Compound  Symmetry  Theory  net spin moment [Bohr magnetons per atom]
Cl₆KMnPu  P3̄1c  r²SCAN+U+rVV10  0.0
O₁₂PuTl₆  R3̄  DFT (r2SCAN)  0.1
Ba₁₀In₂N₃  C2/m  r²SCAN+rVV10  0.1
CsCuS₃Sc  Cmcm  DFT (r2SCAN)  0.0
Co₄Ni₇Rh  P1̄  DFT (r2SCAN)  1.1
F₆MgOs  R3̄  DFT (r2SCAN)  0.2
La₃Zn  P4/mmm  DFT (r2SCAN)  0.0
Cl₆PaSn  R3̄  r²SCAN+rVV10  0.1